First-principles data

compound, method, electron affinity [eV]
⅔ H + ⅓ I on Si(111) at −3% strain, hybrid DFT (HSE06), 4.32